Computed values

rMS-RPBEl predicts that L12 Ag₃In has a density of states N(E) averaged over approximately EF ± 0.2 eV of 0.291 states/eV per atom and a mean carrier speed at the Fermi energy of 12.74 10⁵ m/s.

r²SCAN predicts that the (100) surface plane of SrNi₂Si (strontium nickel silicide) (Pmmn) (6.0 Å thick film) has a surface energy per unit area of 1.38 J/m2.